Computed values

r2SCAN meta-GGA gives ScTa5C5 (C2/m) a mean Bader basin volume (Sc) of 8.3 Å³, a mean Bader basin volume (Ta) of 12.9 Å³ and a mean Bader basin volume (C) of 12.0 Å³.